MS-B86bl run on HfSi6TaV (P2), Sc-for-Ta substitution, site fraction 1/4 finished: electronic density of states near the Fermi level (within about 0.4 eV) = 0.308 states/eV per atom
r2SCAN run on Co2Nb2TiW (I4mm) finished: electronic density of states near the Fermi level (within about 0.4 eV) = 1.041 states/eV per atom
PBEsol run on Pt4CuSe8 (R-3m) finished: electronic density of states near the Fermi level (within about 0.4 eV) = 0.264 states/eV per atom
r2SCAN run on AuCu5Zn2 (Pbam), Ag-for-Au substitution, site fraction 1/4 finished: electronic density of states near the Fermi level (within about 0.4 eV) = 0.279 states/eV per atom
vdW-DF-cx run on delta-CuTi finished: electronic density of states near the Fermi level (within about 0.4 eV) = 1.137 states/eV per atom, GH = 25.20 GPa, VRH-averaged elastic modulus E = 71.19 GPa, single-crystal elastic constant C11 = 135.4 GPa, single-crystal elastic constant C12 = 133.1 GPa, single-crystal elastic constant C13 = 127.8 GPa; vs expt.: CuTi (amorphous): Young's modulus 96.7 GPa (293 K)
TM run on La2Pd6Sn (P-3) (remark: doubtful: the average over energy may be far from the value at the Fermi level itself, and can even change the other way) finished: electronic density of states near the Fermi level (within about 0.4 eV) = 0.524 states/eV per atom
r2SCAN run on Ge4Si9C (Cm), neutral Ge vacancy (next to 1 Ge and 3 Si), 28-atom cell (remark: doubtful: a label or description may not fit the structure that was computed) finished: electronic density of states near the Fermi level (within about 0.4 eV) = 0.180 states/eV per atom
PBEsol run on Al4Ca2InPt3 (P-4m2), neutral interstitial In, supercell of 30 atoms finished: electronic density of states near the Fermi level (within about 0.4 eV) = 0.429 states/eV per atom
SOGGA run on Se8Sn2TaTi (P2/m) finished: electronic density of states near the Fermi level (within about 0.4 eV) = 0.365 states/eV per atom
HSE06 run on Cr2Ni13 (P-1) finished: electronic density of states near the Fermi level (within about 0.4 eV) = 0.822 states/eV per atom
r2SCAN+SOC run on AlCu2Ta (P4mm), neutral Ta on the Al site, supercell of 32 atoms finished: electronic density of states near the Fermi level (within about 0.4 eV) = 0.393 states/eV per atom
LAK run on CrMoRu6 (P-6m2) finished: electronic density of states near the Fermi level (within about 0.4 eV) = 1.052 states/eV per atom
r2SCAN run on Cu2LuO4 (I4_1/a), neutral Cu on the Lu site, supercell of 28 atoms (remark: doubtful) finished: electronic density of states near the Fermi level (within about 0.4 eV) = 0.265 states/eV per atom, electron spin polarization in an energy window around EF = -5.45 %
r2SCAN+rVV10 run on C7Hf2Ta5 (R-3m), W-for-Ta substitution (site 1 of 3), doped with 5% tungsten finished: electronic density of states near the Fermi level (within about 0.4 eV) = 0.265 states/eV per atom
PBEsol run on BaCa2LaNi (P4/mmm), neutral Ba vacancy, 30-atom cell finished: electronic density of states near the Fermi level (within about 0.4 eV) = 1.005 states/eV per atom
vdW-DF-cx run on MoO5V (P4/n), Na-for-Mo substitution, site fraction 1/4 finished: electronic density of states near the Fermi level (within about 0.4 eV) = 0.310 states/eV per atom, electron spin polarization in an energy window around EF = -24.52 %, total magnetization of the cell = 0.955 μB, maximum site-projected spin moment = 0.125 μB
r2SCAN run on CoGe4Hf2Nb2Ni (Cm) finished: electronic density of states near the Fermi level (within about 0.4 eV) = 0.526 states/eV per atom, energy of mixing ΔE_mix (reference states: HfNbNiGe2 and HfNbCoGe2, both in space group C2/m) = 4.198 meV per atom
LDA run on InPd4Sr (F-43m), Au-for-Pd substitution, site fraction 1/16 finished: electronic density of states near the Fermi level (within about 0.4 eV) = 0.454 states/eV per atom
EV93 run on Se6VZr2, 2D sheet finished: electronic density of states near the Fermi level (within about 0.4 eV) = 0.424 states/eV per atom, electron spin polarization in an energy window around EF = 73.97 %, maximum site-projected spin moment = 1.253 μB
r2SCAN run on Hf6N2O (P-31m) finished: electronic density of states near the Fermi level (within about 0.4 eV) = 0.594 states/eV per atom
rVV10 run on Hf3S10TaZr (P3m1), neutral S-site vacancy (site 4 of 10), supercell of 45 atoms finished: electronic density of states near the Fermi level (within about 0.4 eV) = 0.222 states/eV per atom
r2SCAN run on Au3Cu2In3Pd (P-62m), neutral interstitial N atom, supercell of 27 atoms finished: electronic density of states near the Fermi level (within about 0.4 eV) = 0.307 states/eV per atom
r2SCAN run on Ta3WMo8 (P1), neutral Ta vacancy (site 1 of 3), 24-atom cell finished: electronic density of states near the Fermi level (within about 0.4 eV) = 0.633 states/eV per atom
HSE06 run on NiPdSrZn (R3m) finished: electronic density of states near the Fermi level (within about 0.4 eV) = 0.327 states/eV per atom